Simulation summary

Within DFT-r2SCAN, YRh3B2 [P6/mmm] is found to have a density of states within about 0.4 eV of the Fermi energy of 0.358 states/eV per atom.
Co2Ni2GeSi3 [Pm] was studied in DFT-PBEsol, where its density of states within about 0.4 eV of the Fermi energy equals 0.358 states/eV per atom.
Within DFT-r2SCAN, tetragonal MnNi14As [P4/mmm, no. 123] is found to have a density of states within about 0.4 eV of the Fermi energy of 1.000 states/eV per atom, a spin polarisation near the Fermi level of -64.52 % and a maximum site-projected spin moment of 3.635 Bohr magnetons.
A Hf(Zr) center in hexagonal ZrCu2Ga [P6_3/mmc, no. 194] (1 in 8) was studied in BEEF-vdW, where its density of states within about 0.4 eV of the Fermi energy equals 0.448 states/eV per atom.